formula, space group, case, theory, remark, result
β-Au2CuAl (110), -, -, the study of adsorption in HSE06+D4 (starting from r2SCAN's structures), -, COOH adsorption energy (HSE06+D4) -0.98 eV; HCOO adsorption energy (HSE06+D4) -1.95 eV; HSE06+D4 adsorption energy difference (COOH minus HCOO) 0.98 eV
MgHgSeS, "R3m, #160", -, r2SCAN+rVV10, -, bulk elastic modulus 55 GPa
LaSc2O4, "Cmcm, #63", -, r2SCAN meta-GGA, -, mass per unit volume 5.46 g/cc; decomposition energy (negative if stable) 71 meV/atom; cohesive energy 6.93 eV atom⁻¹; total density of states (TDOS) at E_F 0.20 per eV per atom
BiAl2O3F3, "Pnma, #62", -, r2SCAN+D4, -, enthalpy of formation -2.96 eV atom⁻¹
PtSbAs (101), "Pnma, #62", -, r2SCAN meta-GGA, -, surface energy γ 0.77 J/m²
Rh5In4Al, C2/m, -, r2SCAN+rVV10, -, enthalpy of formation -0.61 eV atom⁻¹
Sb4Te3Se3 (100), "Cm, #8", -, r2SCAN+rVV10, -, surface energy γ 0.16 J/m²
Sr7CuPd8F48, P-1, -, "harmonic phonons (r2SCAN, with PBEsol+U's Born charges)", -, "lowest optical phonon frequency ω_opt(Γ) in r2SCAN (< 0 if imaginary) -36 1/cm; highest Γ-point phonon frequency without LO-TO splitting (r2SCAN) 655 1/cm; ω_min at cell-doubling q-points (r2SCAN, negative if imaginary) -35 1/cm; largest-magnitude imaginary frequency in the r2SCAN phonon spectrum (shown as negative, 0 if none) -36 1/cm; max. phonon freq. (r2SCAN) 655 1/cm"
ScAgSi, "F-43m, #216", -, r2SCAN meta-GGA, -, mass per unit volume 5.03 g/cc; decomposition energy (negative if stable) 192 meV/atom; cohesive energy 4.24 eV atom⁻¹
Ta3NbMn4Co8Sb8, C2, -, r2SCAN meta-GGA, -, mass per unit volume 9.31 g/cc; decomposition energy (negative if stable) 0 meV/atom
TlSc23Se24S24, P1, -, r2SCAN meta-GGA, -, bulk elastic modulus 54 GPa
CoNi3Si8 (110), "Pm-3m, #221", without spin polarization, r2SCAN meta-GGA, -, surface energy γ 1.51 J/m²
LaZrN2, R-3m, -, r2SCAN+rVV10, -, bulk elastic modulus 193 GPa
Rh2SnAs (010), "P21/c, #14", -, RPBE, -, H adsorption energy (RPBE) -0.15 eV
Rb3GdSc2O6, C2/m, (131) surface, r2SCAN meta-GGA, -, VBM depth below vacuum 3.47 eV
Na5ScO4, "Pmmn, #59", -, "a learned potential, on a structure that the potential relaxed and DFT didn't", -, "mean atomic volume of the structure optimised with a machine-learned potential and not with DFT 14.90 Å³/atom; ΔE_f with both energy and relaxation from an ML potential instead of DFT -2.096 eV atom⁻¹; ML-potential decomposition energy (negative if stable, structure relaxed by the potential and not by DFT) 37 meV/atom"
MgZn3Se4, "I-42m, #121", -, r2SCAN+rVV10, -, bulk elastic modulus 63 GPa
W3MoS8, P-6m2, -, HSE06+D3, -, magnetization M 0.00 μB/atom
ErCoSi, Pnma, -, r2SCAN meta-GGA, 4f moments left out, "largest atomic magnetic moment 0.96 Bohr magnetons; magnetic polarization J 0.00 T; absolute value of the spin polarization at E_F 0.00 %; lowest energy among non-FM spin configurations, referenced to FM -26.6 meV per magnetic atom"
manganese monogermanide (10-11), "P63/mmc, #194", -, r2SCAN meta-GGA, -, work function φ 4.18 eV
HZO, "Pc, #7", -, HSE06 hybrid DFT, -, calculated E_g (direct) 5.94 eV
diarsenic trisulfide, "Pmn21, #31", -, r2SCAN+rVV10, -, magnetization M 0.00 μB/atom
Sc2GeSe4, Fd-3m, -, r2SCAN+rVV10, -, energy cost of the most favourable interchange of two atoms of different species 0.63 eV
Pb2Al6SnSi6O24, "P-3, #147", -, r2SCAN meta-GGA, -, shear elastic modulus 41 GPa; Young modulus 109 GPa
Mg2HgCdS4, I-42m, (102) surface, r2SCAN meta-GGA, -, r2SCAN-calculated energy of nondissociative adsorption of H2 -0.14 eV
Zn5TeS4, "I-4, #82", -, r2SCAN meta-GGA, -, mass per unit volume 4.58 g/cc; decomposition energy (negative if stable) 31 meV/atom; cohesive energy 3.00 eV atom⁻¹
silver pyrosilicate, "C2/m, #12", -, HSE06 hybrid DFT, -, calculated band gap E_g 1.46 eV
Cs3Pt6Ge4Si2, "Fmmm, #69", -, r2SCAN meta-GGA, -, mean atomic volume 26.1 Å³/atom
Tl4Ti3O8, "P-3m1, #164", -, r2SCAN meta-GGA, -, calculated band gap E_g 2.08 eV
Cs2GeCl4, C2/m, -, r2SCAN+rVV10, -, enthalpy of formation -1.80 eV atom⁻¹
sudburyite (PdSb), P63/mmc, -, r2SCAN+rVV10, -, shear elastic modulus 35 GPa; Young modulus 95 GPa
Na2Nb2Si3O12, "C2/c, #15", -, HSE06 hybrid DFT, -, calculated E_g (direct) 4.91 eV